First-principles data

Formula  Symmetry  System  Method  Theoretical direct band gap [eV]
Se₉Ta₂Te₂  Fdd2  -  PBE0  1.665
GeO₄Si  Cmmm  on the lattice of SnSiO4  HSE06 hybrid DFT  2.959